Simulation summary

Formula  Space group  System  Method  Remark  Result
TiN/AlN/TiN stack in short circuit ((0001)-oriented wurtzite film, Ti-terminated (111) electrodes)  -  12 cation planes thick, rock-salt TiN strained to fit the film, abrupt single-domain model, at the interface that the polarization points toward  r2SCAN+rVV10  not checked against measurements; the film reconstructed here  vertical distance between the outermost film cations and the electrode's surface plane 2.26 Å; first-layer buckling of the electrode 0.00 Å; Q_Bader/A of the electrode's nearer half 4.60 e/nm²; ⟨q_Bader⟩ of the film's outermost N atoms -2.41 e; maximum protrusion of film nitrogen beyond the film's outermost cations -0.63 Å
Pd₅Sr  P6/mmm, no. 191  -  RPBE  not checked against measurements  ballistic conductance per unit area across the (0001) plane 0.806 ×10¹⁵ S/m²; ballistic conductance per unit area across the (10-10) plane 0.561 ×10¹⁵ S/m²; ballistic conductance per unit area across the (11-20) plane 0.571 ×10¹⁵ S/m²; ballistic conductance per unit area across the (10-11) plane 0.780 ×10¹⁵ S/m²; ballistic conductance per area, mean over all planes 0.704 ×10¹⁵ S/m²
the reaction Zn(C2H5)(dmap)* → Zn(dmap)* + C2H5* on Ni(111)  -  dmap: 1-dimethylamino-2-propoxide  rev-vdW-DF2  this method puts whole depositions too far uphill  reaction energy relative to isolated adsorbed species, without coadsorbate interactions -0.24 eV
bare Mo(110) vs. a-SiO₂ (4.1 OH/nm²)  -  initial uptake of MoOCl4 after the inhibitor 3-hexyne (100 Pa; a layer with a one-molecule gap in each cell wherever it stays), gas-phase precursor at a pressure of 10 Pa  transition-state theory on r2SCAN+rVV10 (no better than guessing on published processes)  this method missed its lab check on sticking probabilities; first steps on ideal surfaces, not a film's selectivity; one patch of a glass that a learned potential made; the slab has a lower form; this approach missed its lab check on selectivity; uptake on Mo(110) may be too high  base-10 logarithm of the uptake rate on Mo(110) relative to SiO₂ at 250 °C 1.2; base-10 logarithm of the uptake rate on Mo(110) relative to SiO₂ at 400 °C 1.8; base-10 logarithm of the uptake rate on Mo(110) relative to SiO₂ at 550 °C 2.3
the reaction ScCl3* + AlI2* → AlClI2* + ScCl2* on Al/Sc-terminated Al3Sc(111)  -  -  r2SCAN+rVV10//rev-vdW-DF2  this method puts whole depositions too far uphill  reaction energy relative to isolated adsorbed species, without coadsorbate interactions 0.66 eV
gaseous ZrCl2(OMe)2  -  name: dichlorodimethoxozirconium  ωB97M-V without VV10//ωB97X-D3(BJ)  -  permanent dipole moment (PDM) 4.17 D
polar orthorhombic HfO₂ doped with 6.25% Al (cation-site basis) with both compensating (1.56%) and uncompensated (1.56%) vacancies on the O sites  -  zero stress, single Hf₃₀Al₂O₆₂ SQS cell, homogeneous polarization switching with polar and spacer layers interchanged  r2SCAN+rVV10  not checked against measurements  polarization reversal barrier 73.8 meV per formula unit; energy difference between the reversed and initial states at fixed dopant positions 45.8 meV per formula unit; P_s along c (ΔP/2) 45.9 μC/cm²
polar orthorhombic (Pca21) ZrO₂ with La on 3.12% of the cation sites and Ta on 3.12% of the cation sites  -  zero external stress, random alloy modelled by one Zr₃₀LaTaO₆₄ SQS  r2SCAN+rVV10  not checked against measurements  calculated electronic band gap (counting any defect levels) 4.1 eV
hydroxylated monoclinic HfO2(-111), with 2.3 terminal OH and 2.3 bridging OH per nm²  -  C atom (in C5H5Hf; bonded to H, 2 C and Hf; one of 5 alike) of the adsorbed product of the step O-H* + (O)2Hf(C5H5)(NMe2)* → (O)3Hf(C5H5)* + HNMe2 (earlier: HfCp(NMe2)3 binds at O-H and loses NMe2 as HNMe2, then the grafted group loses NMe2 as HNMe2 to another O-H), coverage 0.76 per nm²  r2SCAN+rVV10  the product may have lower forms  r(C-H) 1.08 Å; length of the shortest carbon–carbon bond 1.41 Å; longest C–C bond length 1.42 Å; r(C-Hf) 2.56 Å; height h above the top non-H atom of the adsorbate-free slab 2.4 Å
Si(100)-(2×1), with one H on each dimer atom  -  etch step (*Ge)(*Si)(*SiH)SiH + HCl(g) → (*Ge)(*SiH)SiHCl + *SiH (HCl breaking the Si-Si back bond; Ge in place of one of the site's Si neighbours), 1.18 nm² cell  HSE06-D3(BJ)//r2SCAN+rVV10  not checked against measurements  binding energy of the reactant on the surface before reaction (negative if bound) -0.22 eV
clean Mo(110)  -  tetrakis(ethylmethylamido)hafnium adsorbed, 1.12 nm² of surface per supercell  transition-state theory on optB88-vdW//r2SCAN+rVV10  not checked against measurements; crowded by its periodic images  molecular desorption activation energy from the local Arrhenius slope at 250 °C 3.23 eV; common logarithm of k_des in s⁻¹ for the molecularly adsorbed species leaving intact at 150 °C -15.5; common logarithm of k_des in s⁻¹ for the molecularly adsorbed species leaving intact at 250 °C -8.1; common logarithm of k_des in s⁻¹ for the molecularly adsorbed species leaving intact at 350 °C -3.1; common logarithm of k_des in s⁻¹ for the molecularly adsorbed species leaving intact at 450 °C 0.5
Hf₀.₅Zr₀.₅O₂:Er (6.25 cat%) in the monoclinic P21/c phase with compensating V_O on 1.56% of sites  -  zero external stress, random alloy modelled by one Hf₁₅Zr₁₅Er₂O₆₃ SQS  DFT-LDA  not checked against measurements; 4f levels left out  calculated electronic band gap (counting any defect levels) 3.6 eV
gas-phase dissociative electron attachment e⁻ + SnMe2F2 → SnMe2F⁻ + F  -  -  CCSD(T)//ωB97X-D3(BJ)  not checked against measurements  thermodynamic threshold energy at 0 K 3.11 eV
fcc-Au Σ5 [001]/(210) STGB  -  -  r2SCAN + Landauer transport  this method missed its lab check  area-normalized resistance 0.259 fΩ m²; R̄ 18.8 %; area-normalised Landauer conductance, G/A 0.7268 ×10¹⁵ S/m²
c-In₂O₃  -  Ru substitutional on In, charge +2, spin 3/2, on the In site with 6 O at a mean 2.18 Å, about S6 symmetry, nucleus: Ru with 6 O at 1.96 to 1.97 Å, part of the defect and with the most spin  PBEsol on HSE06 geometries  not checked against measurements  e²Qq/h for ¹⁰¹Ru 40.1 MHz
bare C54-phase TiSi₂(001)  -  C atom (bonded to 2 F and C, and to Si of the surface) of intact adsorbed hexafluorobutadiene, adsorbed at an areal density of 0.64/nm²  r2SCAN+rVV10  the thin slab distorts; the surface is metastable, as it has a lower form; at best metastable, as a reacted form is lower  d_min(C–F) 1.35 Å; largest bonded C–F distance 1.49 Å; C–C bond length 1.52 Å; adsorbate–substrate bond distance d(C–Si) 1.99 Å; height h above the top non-H atom of the adsorbate-free slab 1.9 Å
gas-phase dissociative ionization e⁻ + SiCl2(NHMe2) → SiCl2 + HNMe2⁺ + 2 e⁻  -  -  r2SCAN-D4//ωB97X-D3(BJ)  not checked against measurements  thermodynamic threshold energy at 0 K 9.16 eV
SiH₂ adsorption complex on clean Ru(0001)  -  coverage 0.99 per nm², reacted: split into SiH (on Ru) and H (on Ru), 1 Si-H bond opened  vdW-DF2  the same calculation in r2SCAN+rVV10 missed its lab check; other products may be lower  reactive adsorption energy E_ads vs. gas-phase adsorbate (more negative = stronger binding) -3.61 eV
an isolated pair of neutral La atoms  -  lowest electronic state found, head-on collision, by centre-of-mass energy  scalar-relativistic LDA  not checked against measurements  distance of closest approach at 1 eV 2.051 Å; distance of closest approach at 3 eV 1.983 Å; distance of closest approach at 10 eV 1.829 Å; distance of closest approach at 30 eV 1.610 Å; distance of closest approach at 100 eV 1.313 Å; distance of closest approach at 300 eV 1.015 Å
clean Ag(111)  -  reaction SiMe3(NMe2) → SiMe3* + NMe2* (dissociative adsorption), slab model with a 1.15 nm² lateral cell  r2SCAN+rVV10  -  R(Si-N) in the transition-state geometry, bond broken 2.68 Å; lower bound on the imaginary mode frequency at the first-order saddle point 129 1/cm
isolated Ne⁰–In⁰ atom pair  -  lowest potential curve found, separated-atom asymptote set to zero  scalar-relativistic PBE0  not checked against measurements  interaction energy at a separation of 1.8 Å 2.868 eV; interaction energy at a separation of 2 Å 1.386 eV; interaction energy at a separation of 2.2 Å 0.688 eV; interaction energy at a separation of 2.4 Å 0.342 eV; interaction energy at a separation of 2.6 Å 0.165 eV; interaction energy at a separation of 2.8 Å 0.075 eV
Ga DB (As_2O back-bonded) near Al₂O₃/In₀.₅Ga₀.₅As(001) with cation termination  -  0.5 Å into the In0.5Ga0.5As from interface 2, the lower cation-terminated (001) face of In0.5Ga0.5As against Al2O3, total charge 0, reaction: among the atoms of Ga• + HF, a step that breaks In-As, In-F, Al-O and O-H and forms Ga-F, In-H and Al-F  r2SCAN + transition-state theory with a kT/h prefactor  one path at one site in one model; a more direct path may be much lower; the products have a lower arrangement; not checked against measurements  log10 of the ZPE-corrected reverse rate constant in s⁻¹ at 125 °C 10.0; log10 of the ZPE-corrected reverse rate constant in s⁻¹ at 400 °C 11.4
an isolated pair of neutral C and Os atoms  -  lowest electronic state found, positive if the Os end is positive  scalar-relativistic r2SCAN  -  dipole moment at a separation of 1.1 Å 0.21 D; dipole moment at a separation of 1.2 Å 0.93 D; dipole moment at a separation of 1.3 Å 1.57 D; dipole moment at a separation of 1.4 Å 2.09 D; dipole moment at a separation of 1.5 Å 2.50 D
NbAl₃  I4/mmm, no. 139  randomly distributed substitutional Nb on Al sites, D0_22 phase, defects on 16% of Al sites, or 12.0 per 100 total sites  GGA-PBEsol  -  density ρ 5.24 g cm⁻³; volume dilatation referred to a perfect lattice of as many sites (uncertain by no less than 0.5 percentage points) 3.8 %
a Si vacancy near the interface of SiO2 on Si(001) (model 3)  -  8.8 Å into the Si from interface 2, at a site bonded to 4 Si  HSE06 hybrid DFT  one site in one model; the defect moves or rebonds away from this site  integrated spin density in charge state -1 1 μ_B; shortest Si-Si distance across the vacancy in charge state -1 2.42 Å; maximum Hirshfeld spin moment on a single atom (Si), charge state -1 0.45 μ_B
GaAs  F-43m, no. 216  Fe_Ga at the As core of the 30° Shockley partial dislocation, Burgers vector 1/6⟨112⟩, line along ⟨110⟩, glide plane (111), core structure: glide set, with its core atoms paired along the line, one defect per 16.0 Å of line  HSE06 on r2SCAN geometries  the same calculation in r2SCAN missed its lab check in Si; includes the potential of a charged line, which depends on the cell  E_b to the dislocation (E_b > 0 attractive), E_F − E_VBM = 0.12 eV 0.34 eV; E_b to the dislocation (E_b > 0 attractive), E_F − E_VBM = 0.93 eV 0.54 eV
isolated F⁰–Ne⁰ atom pair  -  most stable electronic state found  scalar-relativistic r2SCAN  -  E_HOMO at R = 1.3 Å -6.45 eV; E_HOMO at R = 1.4 Å -8.31 eV; E_HOMO at R = 1.5 Å -9.55 eV; E_HOMO at R = 1.6 Å -9.81 eV; E_HOMO at R = 1.8 Å -10.21 eV; E_HOMO at R = 2 Å -10.47 eV
gas-phase reaction VHCl3 → VCl3 + H  -  -  a collision-limit estimate on ωB97M(2)//PBE0-D3(BJ)  not checked against measurements  upper limit of log10 k∞ (k∞ in s⁻¹) at 200 °C -4.5; upper limit of log10 k∞ (k∞ in s⁻¹) at 300 °C -0.9; upper limit of log10 k∞ (k∞ in s⁻¹) at 400 °C 1.6
amorphous In-Ga oxide (In:Ga = 3:1)  -  H atom (neighbours Ga at 1.66 Å (which has 3 O), In at 1.96 Å (5 O); nearest O at 2.71 and 2.72 Å) at an O vacancy holding one H (charge 0; as H on metal; the missing O was bonded to 2 In and 2 Ga; nearest metals Ga at 2.0 Å, In at 2.3 Å, Ga at 2.4 Å, In at 2.4 Å and Ga at 3.4 Å)  r2SCAN meta-GGA  not checked against measurements; a learned potential made the glass; it may ionize in a larger cell; this form is never the stable one in HSE06  isotropic hyperfine constant A_iso of ¹H 2.5 MHz; ¹H A-tensor principal value (smallest by absolute value) 1.8 MHz; middle eigenvalue of the ¹H hyperfine matrix (ordered by magnitude) 2.0 MHz; ¹H hyperfine interaction along the principal axis of strongest coupling 3.7 MHz
the gas-phase reaction SbEt2 → SbEt + Et  -  -  PBE0-D3(BJ)  -  bond dissociation enthalpy at 298 K 205.0 kJ mol⁻¹; reaction entropy at 298 K and 1 bar 184 J/(mol K)
β-Si₃N₄(0001) (6.0 NH₂/nm², 6.0 NH/nm²)  -  Cl atom (bonded to Ta; accepting an H bond from N; one of 4 alike) of intact adsorbed TaCl5, adsorbed at an areal density of 0.67/nm²  PBEsol ΔSCF on r2SCAN+rVV10 geometries  not checked against measurements; a bond of the surface opens  Cl 2p3/2 core-level shift relative to Cl bonded to Ta in gas-phase TaCl₅ (heavy-atom neighbor at 2.27 Å) -4.19 eV
fcc Al(100) roughened by a half-monolayer strip of its own atoms between two straight steps  -  steps about 14.1 Å apart, 80 Å² surface cell  PBEsol + Boltzmann transport  the same calculation in r2SCAN missed its lab check  drift-momentum loss fraction 1 − p on electron scattering (specular = 0) 0.345; Δρ·d per surface, thick-film limit, averaged over current directions 3.65 μΩ cm nm; excess resistivity–thickness product per surface in the thick-film limit, with current along the [011] step edges 2.70 μΩ cm nm; thick-film resistivity increase times thickness per surface for current along [01-1], perpendicular to the steps 4.59 μΩ cm nm